Simulation summary

DD-PBE0 on HSE06 geometries run on monoclinic HfO2 (P2_1/c), complex of an Y substitutional on Hf and a Mg substitutional on Hf, charge 0, spin 1/2, about C1 symmetry, nucleus: Hf with 7 O at 2.09 to 2.26 Å, 3.1 Å from the atom with the most spin (remark: the isotropic part lacks core polarization) finished: ¹⁷⁷Hf Fermi contact hyperfine interaction = -6.88 MHz, ¹⁷⁷Hf dipolar HFC A_dip (A∥ = A_iso + 2A_dip) = 0.32 MHz
PBEsol on HSE06 geometries run on sapphire (Al2O3), Ni substitutional on Al, charge 0, spin 1/2, about C1 symmetry, nucleus: Al with 6 O at 1.84 to 1.98 Å, 3.49 Å from the atom with the most spin finished: ²⁷Al CQ = 2.27 MHz, Voronoi spin population of the atom = 0.003 electrons